Simulation summary

With rev-vdW-DF2, we obtain for the reaction CF2C(O)CC(CF3)O* → CF3C(O)CCO* + CF2* on Ir(211) a TS bond distance of the cleaving C–C bond of 2.08 angstrom, a ν_imag of the transition state (magnitude, slab frozen) of 468 cm⁻¹, a q_Bader(ads) at the TS of -0.67 e and a ΔZPE‡ (forward) of -0.06 eV.
Calculations on CCCO(ads) → C2(ads) + CO(ads) on Ru(10-15) with rev-vdW-DF2 yield a TS bond distance of the cleaving C–C bond of 1.74 angstrom, a ν_imag of the transition state (magnitude, slab frozen) of 457 cm⁻¹, a q_Bader(ads) at the TS of -1.00 e and a ΔZPE‡ (forward) of -0.05 eV.